Calculated properties

TiMo in Pm-3m, no. 221 was studied in LDA, where its DOS within ~0.2 eV of E_F equals 1.606 states/eV per atom and its average band velocity magnitude at E_F equals 4.385 10⁵ m/s.